Compound & Space group & Case & Theory & Result \\
\hline
Li2RaGeSe4 & I-42m & - & DFT (PBEsol) & softest optical mode frequency at q = 0 (negative if unstable) 52.25 cm-1; direction-averaged optical dielectric constant 5.886; mean long-wavelength refractive index 2.426 \\
Lu4C3 & I-43d & keeping the Sc4C3 lattice & HSE06 hybrid DFT & theoretical VBM–CBM gap 0.55 eV \\
La2Ir2Zn & Immm & - & PET-OMat-S (machine-learned potential) & enthalpy of formation -0.68 eV atom⁻¹ \\
HfZrPtS6 & P3m1 & - & rVV10 & conduction-band effective mass 0.65 mₑ \\